Calculated properties

[HSE06 + SOC] Si₁₋ₓGeₓ (x = 0.9375)/Si₀.₃₁₂₅Ge₀.₅₆₂₅Sn₀.₁₂₅ heterojunction, pseudomorphic on Si₀.₃₇₅Ge₀.₆₂₅(001): conduction band discontinuity ΔEc (positive if higher in Si₀.₃₁₂₅Ge₀.₅₆₂₅Sn₀.₁₂₅) = -0.147 eV, valence band discontinuity ΔEv (positive if higher in Si₀.₀₆₂₅Ge₀.₉₃₇₅) = -0.0134 eV, computed energy gap of Si₀.₀₆₂₅Ge₀.₉₃₇₅ = 0.769 eV, computed energy gap of Si₀.₃₁₂₅Ge₀.₅₆₂₅Sn₀.₁₂₅ = 0.609 eV
[r²SCAN+rVV10] Fd-3m Ge(100) on Pnma SrHfO3(010): work of interfacial separation = 1.16 J/m2, shortest film–substrate distance = 1.97 Å, interface dipole potential step ΔV = 3.59 eV
[r²SCAN+rVV10] Al₂Mg₅Te₈ in I4̄m2: enthalpy of formation = -0.84 eV/atom
[DFT-r2SCAN] CoNi₃ (001) in Pmma: workfunction = 4.75 eV
[r²SCAN+rVV10 with HSE06 band edges] P2/c InTaO4(110) on I-42d CuAlS2(110): valence band discontinuity ΔEv (positive if higher in InTaO₄) = -3.42 eV, conduction band discontinuity ΔEc (positive if higher in InTaO₄) = -1.20 eV
[DFT-r2SCAN] CuPSZn₂ in P4₂/nmc: ε_misfit on Si(001) (best match with symmetry retained) = 1.9 %, minimum coincidence cell area A_min on Si(001) (misfit ≤ 2%) = 59 Å², lattice mismatch strain with Si(001) for the best simple match that retains symmetry = 1.9 %, misfit strain for the best simple lattice match to Si(001) = 1.9 %
[r²SCAN+rVV10] Fm3̄m HfN (100) deposited on P6₃mc MgTe (101̄0): shortest film–substrate distance = 2.18 Å, interface dipole potential step ΔV = -1.79 eV
[r²SCAN+rVV10 with HSE06 band edges] Fm-3m Au(111) on Fd-3m C(111) (remark: this method failed a lab check: a barrier's change between two metals on one substrate): Ec − EF at the interface = 4.16 eV, EF − Ev at the interface = 1.14 eV [lab value: Au on C (diamond): Schottky barrier for holes = 1.71 eV (300 K)]
[r²SCAN+rVV10] Fm3̄m Pt (111) deposited on Pnma BiF₃ (100): shortest film–substrate distance = 2.25 Å, interface dipole potential step ΔV = 0.661 eV
[r²SCAN+rVV10 with HSE06 band edges] P6₃mc AlN (101̄0)/P4₂/nmc HfO₂ (001), lattice match 4: valence band discontinuity ΔEv (positive if higher in AlN) = 1.99 eV, conduction band discontinuity ΔEc (positive if higher in AlN) = 1.33 eV
[r²SCAN+rVV10] Fm3̄m KF (100) deposited on Pa3̄ FeS₂ (100): work of interfacial separation = 0.271 J/m2, shortest film–substrate distance = 3.37 Å, interface dipole potential step ΔV = -0.324 eV
[r²SCAN+rVV10] P63/mmc Ru(10-10) on Fm-3m SrO(100), fit 2 (remark: this method failed a lab check: work of separation): work of interfacial separation = 1.14 J/m2
[r²SCAN+rVV10] Pm3̄m KZnF₃ (110) deposited on P6₃mc InN (112̄0): work of interfacial separation = 1.17 J/m2, shortest film–substrate distance = 1.93 Å, interface dipole potential step ΔV = 0.735 eV
[DFT-r2SCAN] YSi on BeTe(001): interfacial energy = -0.103 J/m2
[r²SCAN+rVV10 with HSE06 band edges] Fm3̄m SrSe (100)/P6̄2m CaAgAs (101̄0): valence band discontinuity ΔEv (positive if higher in SrSe) = -2.57 eV
[r²SCAN+rVV10 with HSE06 band edges] Fm3̄m CaF₂ (111)/P4/nmm TmOI (001) (remark: 4f levels left out): valence band discontinuity ΔEv (positive if higher in CaF₂) = -3.40 eV, conduction band discontinuity ΔEc (positive if higher in CaF₂) = 2.08 eV